Computed values

Formula & Space group & System & Functional & Remark & Result \\
\hline
rutile GeO2 & P42/mnm & Hg on Ge's site, charge -1, spin 1/2, about D2h symmetry, nucleus: Ge with 6 O at 1.86 to 1.91 Å, 5.77 Å from the atom with the most spin, mean of 2 alike & PBEsol on HSE06 geometries & the isotropic part lacks core polarization & isotropic ⁷³Ge hyperfine constant 0.53 MHz; uniaxial part (A∥ − A$_{iso}$)/2 of the Ge-73 hyperfine tensor -0.04 MHz \\
HfSiO4 & I41/amd & B on Si's site next to a vacancy of O, charge 0, spin 1/2, about Cs symmetry & DD-PBE0 on HSE06 geometries & - & sum of B atomic spin populations 0.07 electrons; sum of Hf atomic spin populations 0.60 electrons; sum of O atomic spin populations 0.31 electrons; sum of Si atomic spin populations 0.01 electrons \\
one N2 molecule on free-standing monolayer 1H-MoS2 with a vacancy of one Mo and all its six S neighbours & - & in its physisorption well & HSE06-D3(BJ) on r²SCAN+rVV10 geometries & the molecule can also react with the sheet & total spin magnetic moment 6 μB; largest antiparallel local magnetic moment (magnitude, within the PAW sphere) 0.25 μB; largest per-atom magnetic moment, absolute size within its PAW sphere 1.13 μB; computed occupied–unoccupied gap at the Brillouin-zone centre (74-atom periodic sheet) 0.69 eV \\
Si dangling bond (backed by two N and one O) with added O near the interface of Si4O5N2 on Si(001) & - & at a depth of 4.1 Å in amorphous Si$_4$O$_5$N$_2$ from interface 1 & HISS & one site in one model; shallow levels aren't counted; a lower structure may be missing; the passivant also bonds to other atoms; its rebonding leaves an atom further out short of a bond & energetically favored charge state with E$_F$ at the VBM of silicon 1 e; equilibrium charge state at E$_F$ = E$_C$ in Si -1 e \\
OH-terminated monoclinic HfO$_2$(001) (7.6 bridging OH nm⁻²) & - & band of the antisymmetric Hf-O stretch of O bonded to two Hf and Mo (mixed with the skeletal bend at Mo bonded to Cl and five O; skeletal bend at Hf bonded to seven O; one mode per cell) at the reacting site after the step O-H* + MoO2Cl2 → O-MoO2Cl* + HCl, lateral cell size 1.1 nm² & r²SCAN+rVV10 & not checked against measurements; the product may have lower forms; less sure, as it couples to atoms that were held & IR band intensity per simulation cell (electric field along the surface normal) 52 km/mol \\
reaction Co(tmeda)Cl2* → CoCl2* + tmeda* on Si-terminated CoSi2(111) & - & tmeda: tetramethylethylenediamine & optB88-vdW//rev-vdW-DF2 & this method puts whole depositions too far uphill & energy of reaction with all species adsorbed separately -0.55 eV \\
a-In–Ga–Zn–O with cation ratio In:Ga:Zn = 3:1:1 & - & Zn atom (neighbours O at 1.91, 1.93 and 1.94 Å; nearest metal Zn at 3.14 Å; 2.66 Å from the defect) at an O vacancy (charge +2; the missing O was bonded to 3 In and 1 Zn; nearest metals In at 2.2 Å, In at 2.4 Å, Zn at 2.7 Å, In at 2.7 Å and Zn at 2.9 Å) & HSE06 ΔSCF on r²SCAN geometries & not checked against measurements; a learned potential made the glass; without the cell's charged background, about 0.2 eV higher per unit of positive charge & Zn 2p XPS binding energy shift vs. the mean over Zn atoms in the defect-free film 0.76 eV \\
SiC & P6$_3$mc & Cl_C at the Si-core 90° Shockley partial in the basal plane, 4H polytype, Burgers vector 1/3⟨1-100⟩, line along ⟨11-20⟩, glide plane (0001), core structure: glide set, with the single-period reconstruction, one defect per 12.3 Å of line & DFT (r2SCAN) & this method missed its lab check in Si & defect–dislocation binding energy at midgap E$_F$, q = +1 at the core and q = +3 in the bulk, positive for attraction 2.12 eV; E$_b$ to the dislocation (q = +3, E$_b$ > 0 attractive) 1.48 eV; E$_b$ to the dislocation (q = +2, E$_b$ > 0 attractive) 1.73 eV; E$_b$ to the dislocation (q = +1, E$_b$ > 0 attractive) 2.69 eV \\
bare Al(111) & - & ordered monolayer of the phosphonic acid C11H25O3P (R-PO(OH)2 → RPO3H* + ½ H2, R = undecyl) & optB88-vdW on rev-vdW-DF2 geometries & this kind of calculation missed its lab check & most stable coverage by energy per molecule (among 3.63, 4.15 and 4.84) 4.15 molecules/nm² \\
Ta5N6 & P63/mcm & In migration by the interstitial mechanism & DFT (r2SCAN) & not checked against measurements; the ideal crystal is unstable in this method & true interstitial energy above the ground-state configuration on a host lattice site 0.10 eV \\
fluorinated monoclinic ZrO$_2$(001) with a bridging F coverage of 7.5 per nm², in which 2.8 O per nm² have been replaced by 2 F each & - & removal of one surface atom as ZrF4(g), lateral cell area of 1.07 nm² & RPBE//r²SCAN+rVV10 & not checked against measurements; a rebuilt layer, which a real surface needn't reach; an upper bound & ΔE$_{removal}$ at the most favorable site found, with any ligands drawn from the surface 1.81 eV \\
bare Mo(110) & - & band of the symmetric C-H stretch of CH3 bonded to O (one mode per cell) at the reacting site before the step OMe* → H2C=O* + H* (earlier: OMe is adsorbed alone), 1.1 nm² cell & r²SCAN+rVV10 & such values missed their lab check in r2SCAN+rVV10 & harmonic wavenumber 2999 1/cm; 0→1 transition wavenumber (Morse oscillator estimate) 2868 1/cm; harmonic frequency ω of the deuterated analog (D for H) 2144 1/cm \\
InGaZnO$_4$ glass & - & reaction In-O + H2 → In-H + H-O of one molecule with one In-O bond, at one 2.2 Å bond picked for a low transition state, with the attacked In bonded to 5 O, and the leaving O to 2 Zn and 2 In at angles of 103°, 104° and 105° to the bond, at the transition state & r²SCAN+rVV10 & a learned potential made the glass; other bonds change too; reducing the cations instead may be far more favourable & In(attacked)–O(leaving) distance 3.81 Å; internuclear distance r between the target indium and the molecule's hydrogen atom that attacks it 2.03 Å; distance between the molecule's attacking and transferred hydrogen atoms 0.80 Å; internuclear distance r from the migrating H to the leaving-group O 1.62 Å \\
Si(110) with adsorbed H covering the rest of the surface & - & band of the Si-H stretch of SiH bonded to three Si (one mode per cell) beside the reacting site before the step H2O(g) → OH* + H* (at two bonded surface atoms (bare Si and bare Si)), lateral cell size 1.3 nm² & rev-vdW-DF2 & - & harmonic wavenumber 2064 1/cm \\
TiO$_2$/SnO$_2$ superlattice (rutile phase, (101) stacking) & - & monoclinic Pc, 1:3 cation planes per period, zero-stress geometry, ideal rutile frame & DFT-PBEsol & not checked against measurements & cell length a 4.724 Å; lattice parameter b 4.732 Å; c-axis lattice constant 3.153 Å; volume per f.u. 35.24 Å^3; largest deviation of α, β or γ from 90° 0.1 ° \\
Si substituting for Al at the coincidence interface of IrAl(110) with O-terminated α-quartz SiO2(0001) & - & most stable site, one solute atom per 1.27 nm², matched at 10:6 surface cells, rotated by 0°, SiO2 strained by 1.4% and -0.6% & DFT (r2SCAN) & an idealized interface, with no sites tried inside the SiO2; the partner has distorted; the host has moments that may be an artifact & nearest Ir neighbour distance from the Si solute 2.44 Å; nearest Al neighbour distance from the Si solute 2.97 Å; net atomic charge of the Si solute (Bader) 0.92 e; Voronoi volume of the Si solute 16.7 Å^3 \\
TiSi$_2$O$_6$ glass & - & reaction Si-O + H2O → Si-OH + H-O of one molecule with one Si-O bond, at one 1.66 Å bond of the attacked SiO4 unit, selected for low transition-state energy, the leaving O bridging 1 Si and 1 Ti at an angle of 142° & r²SCAN+rVV10 & a learned potential made the glass; other bonds change too; rough, as the saddle's unstable mode wasn't resolved; counted from a lower form of the glass & zero-point energy correction to the transition-state energy relative to the free gas and the empty glass 0.06 eV \\
theta-Al$_2$O$_3$ & C2/m & Zn$_{i}$ diffusion, path: the lowest for long-range travel along one line, charge 0 & DFT (r2SCAN) & not checked against measurements & migration barrier 0.49 eV \\
gas-phase silylation Co(Me-amd)2 + Si2H6 → Co(Me-amd)(SiH3) + SiH3N(C(CH3)(NCH3))(CH3) & - & Me-amd: N,N'-dimethylacetamidinate & PW6B95-D3(BJ)//ωB97X-D3(BJ) & not checked against measurements & molar reaction enthalpy Δ$_r$H at T = 298 K 67.1 kJ mol⁻¹ \\
orthorhombic Hf0.5Zr0.5O2 between TiN(111) electrodes with 5.6 more O per nm² & - & Hf atom (bonded to 6 O at 2.00 to 2.34 Å and 1 Cl at 2.62 Å; bonded to the added Cl; 2.9 Å into the orthorhombic Hf0.5Zr0.5O2 from the electrode's outer plane that the polarization points towards) at interstitial Cl (1.5 Å into the orthorhombic Hf0.5Zr0.5O2 from the electrode's outer plane that the polarization points towards) in a stack & PBEsol ΔSCF on r²SCAN geometries & atoms' shifts narrowly missed their lab check; one small model of the interface; the oxide has a head-to-head domain wall; includes a wider rearrangement of the stack; atoms move off their sites; a final state screened by an electron from the metal, up to 1 eV under the poorly screened one; the oxide's binding energies are probably too high & Hf 4f chemical shift with respect to HfF$_4$ vapour (solid's binding energy from the Fermi level, vapour's from the vacuum level) -8.26 eV \\
a-In–Ga–Zn–O with cation ratio In:Ga:Zn = 1:4:1 & - & Zn atom (bonded to 5 O at 1.90 to 2.33 Å), defect-free quenched configuration #8 & r²SCAN with semicore states & such values missed their lab check; a learned potential made the glass & ⁶⁷Zn quadrupolar coupling constant C_Q 41.1 MHz \\
amorphous oxide of In and Zn in the atomic ratio 1:5 & - & Zn atom (bonded to 4 O at 1.95 to 2.05 Å), defect-free quenched configuration #6 & r²SCAN with semicore states & such values missed their lab check; a learned potential made the glass & ⁶⁷Zn quadrupolar coupling constant C_Q 15.9 MHz \\
amorphous Ga-Zn oxide (Ga:Zn = 1:1) & - & O atom (bonded to 2 Ga and 1 Zn; 3.23 Å from the defect) (the lower in coupling of 2 such) at an O vacancy with one H 2.4 Å away (charge -1; as H on metal; the missing O was bonded to 1 Ga and 2 Zn; the metals nearest to the vacant site are Ga at 1.4 Å, Zn at 1.6 Å, Zn at 1.7 Å, Ga at 3.3 Å and Ga at 3.4 Å) & LAK on r²SCAN geometries & such values missed their lab check; a learned potential made the glass; metals trap two of the electrons & nuclear quadrupole coupling constant C_Q of ¹⁷O 4.56 MHz \\
cubic GaAs & - & Cu$_{Ga}$–V$_{As}$ center, charge -1, atom: As with 1 Cu at 2.30 Å and 3 Ga at 2.41 to 2.43 Å, 2.3 Å from the defect & r²SCAN ΔSCF & such values missed their lab check; one k-point can split like atoms by about 0.3 eV & As 3d core-level shift (CLS) referenced to the ideal bulk crystal -0.71 eV; initial-state component of the arsenic 3d XPS chemical shift, referenced to the defect-free host -0.73 eV; ΔE$_B$(As 3d) due to final-state effects (vs. the pristine host) 0.02 eV \\
VN(100), bare before modification, with each of 3.0 N per nm² replaced by 3 Cl & - & reaction N(surface) + 3 HCl(g) → 3 Cl(surface) + NH3(g), lateral cell area of 0.67 nm² & r²SCAN+rVV10 & not checked against measurements; a rebuilt layer, which a real surface needn't reach; its electronic state is in doubt & integral reaction energy at this coverage, averaged from zero coverage -3.06 eV; mean energy of reaction for raising the coverage from 1.5 per nm² to this value -3.17 eV \\
the aqueous cleavage of the Hf-O bond of Hf(OH)F2-OHf(OH)3 (a cluster model of HfO2) by HF & - & 3 further explicit waters, etchant at 1 mol/L, a path on which the metal first binds the new group & PBE0-D3(BJ)/SMD//B3LYP-D4 & this method missed its lab check; includes the metal's uptake of water; the metal may hold too few waters; forms with a further bridge, which can be much lower, were left out & Gibbs free energy of association of the separated reactants into the reactant complex at 25 °C -80.4 kJ mol⁻¹; G(TS1) − G(separated reactants) for Hf–F bond formation with H transfer at 25 °C -60.1 kJ mol⁻¹; free energy at 25 °C of the intermediate with the bond unbroken and a new non-aqua ligand on the metal centre, relative to the isolated reactants -139.0 kJ mol⁻¹; Gibbs energy of the Hf–O cleavage transition state (TS2) at 25 °C measured from the reactants at infinite separation -81.3 kJ mol⁻¹; free energy of the product complex with respect to the isolated reactants at 25 °C -103.0 kJ mol⁻¹ \\
gaseous MnCp(CO)(NH3)⁺ & - & sextet, cation of: ammine(carbonyl)(cyclopentadienyl)manganese & B2GP-PLYP-D3(BJ)//ωB97X-D3(BJ) & a ground state's spin is unsure & relative electronic energy of the quartet state (sextet = 0) 0.45 eV \\
the aqueous cleavage of the Nb-O bond of NbO(OH)2-ONbO(OH)2 (a cluster model of Nb2O5) by F⁻ & - & 3 further explicit waters, etchant at 1 mol/L, a path on which the metal first binds the new group & r²SCAN-D4/SMD//B3LYP-D4 & this method missed its lab check; the change with temperature is unreliable; rough, as its top isn't a saddle; the metal has fewer neighbors than in many solids, so may react far more easily than its film; the metal may hold too few waters; ωB97M-V's barriers on metals are below measured ones; forms with a further bridge, which can be much lower, were left out & decadic logarithm of the Eyring–Polanyi rate per bond in s⁻¹ at 80 °C with etchant at 1 mol dm⁻³ 6.6 \\
hafnium zirconium oxide HfZrO$_4$ & Pc & Al$_{Zr}$–H$_{i}$ center, polar orthorhombic phase, Hf and Zr in alternate (001) planes, charge +1, spin 1/2, about C1 symmetry, nucleus: O with 1 Al at 1.97 Å, 2 Hf at 2.16 to 2.27 Å and 1 Zr at 2.39 Å, 2.53 Å from the atom with the most spin & hybrid DFT (HSE06) & a lower, rearranged state exists & p-projected spin magnetization within the atom's PAW sphere 0.017 electrons \\
free-standing α-Al$_2$O$_3$(0001) slab (corundum, R$\bar{3}$c) with 7 cation layers & - & 1 lanthanum in place of aluminum per 78 Å² cell, outermost cation layer, clean surfaces, 2×2, Miller indices from a 4.8×4.8×13.0 Å cell & r²SCAN+rVV10 & not checked against measurements; the lowest empty level may be a vacuum state; the k-mesh can miss a band edge & depth of the conduction band minimum below the vacuum level of the face near the dopants 0.59 eV; χ (surface far from the dopants) 2.03 eV; computed E$_g$ (counting any surface states) 4.41 eV \\
tantalum nitride TaN & P$\bar{6}$2m & Cu$_{i}$ diffusion & DFT (r2SCAN) & not checked against measurements; may not be converged with the cell's size & dissolution energy of Cu at the rate-limiting saddle point (reference: bulk copper) 9.25 eV \\
diffusion of the pair of substitutional As and a vacancy on Si sites along the (101) twin boundary in C54 TiSi2 & - & axes labelled shortest to longest as a, b, c & DFT (r2SCAN) & not checked against measurements & defect segregation energy with respect to bulk TiSi$_2$ (negative = bound) -1.27 eV \\